Computed values

Formula & Case & Method & Bond length d(V-O) [angstrom] & Minimum bond distance r_min(V–Cl) [angstrom] & Longest V–Cl bond [angstrom] \\
\hline
gaseous trichlorooxovanadium (VOCl3) & V atom (bonded to O and 3 Cl), isolated molecule & r²SCAN+rVV10 & 1.56 & 2.13 & 2.14 \\